Simulation summary

| compound | space group | theory | minimum optical phonon frequency ω_min at the Γ point (imaginary modes negative) [cm⁻¹] |
|---|---|---|---|
| BaSrZr2O6 (barium strontium zirconium oxide) | Fm-3m, cubic | GGA-PBEsol | -145.4 |